First-principles data

An In atom (neighbours O at 2.05, 2.05, 2.06, 2.18 and 2.34 Å; nearest metal Ga at 3.10 Å; 2.48 Å from the defect) at an O vacancy holding one H (charge 0; as H on metal; the missing O was bonded to 2 In and 1 Ga; nearest metals Ga at 2.1 Å, Ga at 2.3 Å, In at 2.5 Å, In at 2.7 Å and In at 3.4 Å) in amorphous InGaZnO4 (a-InGaZnO4) was studied in HSE06 on r²SCAN geometries (remark: not checked against measurements; a learned potential made the glass; it may ionize in a larger cell; this method's Ga and In couplings were 30 to 70% too small in two measured radicals; the isotropic part lacks core polarization; this form is never the stable one in HSE06), where its ¹¹⁵In isotropic hyperfine coupling constant equals 106 MHz, its smallest-magnitude eigenvalue of the In-115 hyperfine matrix equals 103 MHz, its intermediate-magnitude principal value of the ¹¹⁵In hyperfine tensor equals 103 MHz and its A_max(¹¹⁵In) (hyperfine principal value of largest magnitude) equals 112 MHz.